zircon-type YVO4(100)–Mo(110) interface / r2SCAN+rVV10 (remark: this method failed a lab check: a work of adhesion's change between two substrates) / ideal work of separation: 1.46 J m-2 / interfacial work of adhesion (bounded above by 2γ of the metal): 1.46 J m-2 / contact angle θ: 125 degrees